Substitutional Cl on the S site (ClS) in rhombohedral LiYbS2 (No. 166) (site fraction 1/14) was studied in HSE, where its DOS near EF (about ±0.4 eV) equals 0.551 states/eV per atom.

Within MS-PBEl, the tetragonal ZrAg2In (110) surface (No. 99) (6.8 Å thick film) is found to have a DOS near EF (about ±0.2 eV) of 0.628 states/eV per atom.